Calculated properties

crystal & case & theory & remark & -3/-4 CTL referenced to the 4H-SiC VBM [eV] \\
\hline
vacancy on the Si sublattice near the nitrided SiO₂/4H-SiC interface on the polar faces & 3.2 Å into the 4H-SiC from interface 1, the Si face, (0001), of 4H-SiC against nitrided SiO2 & r2SCAN & one site in one model; one charge is only metastable; the same calculation in HSE06 missed its lab check & 2.88 \\